* trigonal Ge2As2Te5 (0001) on apatite Ca5P3O12F (11-20): r2SCAN+rVV10 with HSE06 band edges valence band offset (film relative to the substrate) 2.79 eV, conduction band offset (film relative to the substrate) -4.31 eV
* F-43m BeTe(110) on I-42d AgInS2(110): r2SCAN+rVV10 (remark: not checked against measurements) valence band offset (film relative to the substrate) 0.67 eV, conduction band offset (film relative to the substrate) 1.92 eV
* rhombohedral MoS2 (0001) on hexagonal K3P (0001): r2SCAN+rVV10 with HSE06 band edges valence band offset (film relative to the substrate) -0.62 eV, conduction band offset (film relative to the substrate) -0.08 eV
* tetragonal CdSnP2 (110) on tetragonal AlInAs2 (100) [zincblende (110)]: r2SCAN+rVV10 with HSE06 band edges (remark: not checked against measurements) valence band offset (film relative to the substrate) -0.21 eV, conduction band offset (film relative to the substrate) -0.41 eV
* orthorhombic SrSnO3 (001) on orthorhombic Sc2Te3 (001): r2SCAN+rVV10 with HSE06 band edges valence band offset (film relative to the substrate) -3.62 eV, conduction band offset (film relative to the substrate) -0.37 eV
* I4/mcm AgAuF4(112) on P21/m PbTi3O7(001): r2SCAN+rVV10 with HSE06 band edges valence band offset (film relative to the substrate) -0.87 eV, conduction band offset (film relative to the substrate) -1.86 eV
* tetragonal BaTe2 (112) on perovskite KMgH3 (110): r2SCAN+rVV10 with HSE06 band edges valence band offset (film relative to the substrate) 2.09 eV, conduction band offset (film relative to the substrate) -0.45 eV
* tetragonal CdZnTe2 (100) [zincblende (110)] on perovskite YScO3 (100): r2SCAN+rVV10 with HSE06 band edges valence band offset (film relative to the substrate) 2.48 eV, conduction band offset (film relative to the substrate) -2.30 eV
* orthorhombic Sb2S3 (100) on tetragonal HgCdTe2 (100) [zincblende (110)]: r2SCAN+rVV10 with HSE06 band edges valence band offset (film relative to the substrate) -0.69 eV, conduction band offset (film relative to the substrate) 0.66 eV
* tetragonal InGaP2 (100) [zincblende (110)] on hexagonal CaIn2P2 (10-10): r2SCAN+rVV10 with HSE06 band edges valence band offset (film relative to the substrate) -1.35 eV, conduction band offset (film relative to the substrate) -0.71 eV
* cubic ZnS (110) on cubic AlP (110): r2SCAN+rVV10 valence band offset (film relative to the substrate) -0.51 eV
* I4/m Ba2CaWO6(110) on P4mm PbTiO3(210): r2SCAN+rVV10 with HSE06 band edges valence band offset (film relative to the substrate) -1.21 eV, conduction band offset (film relative to the substrate) 0.18 eV
* monoclinic HgCdO2 (11-1) on monoclinic InTaO4 (11-1): r2SCAN+rVV10 with HSE06 band edges valence band offset (film relative to the substrate) 0.96 eV, conduction band offset (film relative to the substrate) -2.54 eV
* cubic AlAs (110) on orthorhombic Ag2GeS3 (100): r2SCAN+rVV10 with HSE06 band edges valence band offset (film relative to the substrate) 0.58 eV, conduction band offset (film relative to the substrate) 0.94 eV
* hexagonal CdS (11-20) on rhombohedral MgCN2 (01-12): r2SCAN+rVV10 with HSE06 band edges valence band offset (film relative to the substrate) 0.18 eV, conduction band offset (film relative to the substrate) -2.65 eV
* hexagonal BaAgP (10-10) on tetragonal AcOBr (001): r2SCAN+rVV10 with HSE06 band edges valence band offset (film relative to the substrate) 4.28 eV, conduction band offset (film relative to the substrate) -0.17 eV